Computed values

Within DFT-r2SCAN, Mn24Fe5 (Fmm2) is found to have a ρ_calc of 6.69 g/cc, an energy above the convex hull of competing phases of 120 meV/atom, a cohesive energy E_c of 3.36 eV per atom and a Fermi-level density of states of 0.82 per eV per atom. Within DFT-r2SCAN, Ba2Nb2TeO10 (Pbca) is found to have a ρ_calc of 5.49 g/cc, an energy above the convex hull of competing phases of -34 meV/atom and a cohesive energy E_c of 5.86 eV per atom. Within DFT-r2SCAN, Eu2CoRu3Ge4 (P-4m2) is found to have a ρ_calc of 8.82 g/cc, an energy above the convex hull of competing phases of 10 meV/atom, a cohesive energy E_c of 4.90 eV per atom and a Fermi-level density of states of 0.81 per eV per atom. Within r2SCAN+U+rVV10, Mn2V3O8 (C2/m) is found to have a ρ_calc of 4.59 g/cc and an energy above the convex hull of competing phases of 22 meV/atom.